Computed values

hexagonal MoS4Ti (space group P-6m2), +1.5% [11-20]/[1-100] shear strain by r2SCAN+D3(BJ) (remark: doubtful) => density of electronic states g(E) within roughly 0.2 eV on either side of the Fermi level 0.144 states/eV per atom
hexagonal MoRu6W (space group P-6m2), biaxially strained by +2% in the (0001) plane by LDA => density of electronic states g(E) within roughly 0.2 eV on either side of the Fermi level 1.016 states/eV per atom
FeB-type SiTi, +1% [010] uniaxial strain by LDA => density of electronic states g(E) within roughly 0.2 eV on either side of the Fermi level 0.284 states/eV per atom, energy relative to the unstrained structure 0.808 meV/atom, longitudinal stress in uniaxial tension (+) or compression (−) 2.292 GPa
NbW2Ge6 (space group C222) by PBE => density of electronic states g(E) within roughly 0.2 eV on either side of the Fermi level 0.329 states/eV per atom
AlInGa2Sb4 (space group P222) by r2SCAN (remark: doubtful) => density of electronic states g(E) within roughly 0.2 eV on either side of the Fermi level 0.376 states/eV per atom
NiAs-type NiTe (space group P63/mmc) by r2SCAN => density of electronic states g(E) within roughly 0.2 eV on either side of the Fermi level 0.599 states/eV per atom, average band velocity magnitude at E_F 4.883 10⁵ m/s
Hf2Ga6C (space group Fm-3m) by r2SCAN+SOC => density of electronic states g(E) within roughly 0.2 eV on either side of the Fermi level 0.578 states/eV per atom
bcc In by PBEsol => density of electronic states g(E) within roughly 0.2 eV on either side of the Fermi level 0.466 states/eV per atom, average band velocity magnitude at E_F 14.96 10⁵ m/s, C11 41.19 GPa, C12 43.82 GPa, C44 11.26 GPa